* MgY2Ge2 (P4/mbm): PET-MAD-S 1.6 (machine-learned potential) volume 22.4 Å³ per atom
* L12 MnNi3 (Pm-3m), neutral V_Ni, 32-atom host supercell, Mn-rich regime: SevenNet-0 (machine-learned potential) formation energy 0.98 eV
* Cs2PdF6 (Fm-3m): GGA-PBEsol lattice constant a 8.952 Å [lab value: a = 9.01 Å (cubic)]
* (010) Zr4CN surface (Cmmm), 11.5 Å thick: PET-MAD-S 1.6 (machine-learned potential) surface energy 2.14 J/m²
* (11-20) GaAlAsSb surface (P3m1), 8.4 Å thick: GGA-PBE mean distance to the nearest neighbour 2.514 Å, distance between the film's outermost nuclei 7.199 Å, shortest distance between two atoms 2.443 Å
* Li2CdZnP2 (R3m), (11-20) surface, 4.2 Å film: PBE0@PBE calculated smallest direct gap 2.814 eV
* Si (P-1): GGA-PBEsol lattice constant a 3.844 Å, lattice constant b 6.335 Å, lattice constant c 7.173 Å
* LiNiP2O7 (C2): r²SCAN density of states within about 0.4 eV of the Fermi level 0.237 states/eV per atom, spin polarisation near the Fermi level 19.53 %, largest spin moment on one atom 0.979 μB